Calculated properties

With PBE+D3(BJ), we obtain for IrNiCl₆ (#5) (-3% [100] uniaxial strain) a density of states within about 0.2 eV of the Fermi level of 0.637 states/eV per atom, a spin polarisation near the Fermi level of 83.09 %, a largest spin moment on one atom of 1.132 μB, an energy relative to the unstrained cell of 4.295 meV/atom and a uniaxial stress, positive in tension of -1.971 GPa. With PBE, we obtain for NbZr₂TaSi₄ (#47) a density of states within about 0.2 eV of the Fermi level of 0.484 states/eV per atom, a shear modulus (Hill average) of 64.23 GPa and a Young's modulus (Hill average) of 167.2 GPa. Calculations on ordered HgS₀.₂Te₀.₈ (#160) with LDA yield a density of states within about 0.2 eV of the Fermi level of 0.048 states/eV per atom. With AM05, we obtain for a two-dimensional structure of ordered PdSe₀.₅Te₀.₅ a density of states within about 0.2 eV of the Fermi level of 0.716 states/eV per atom.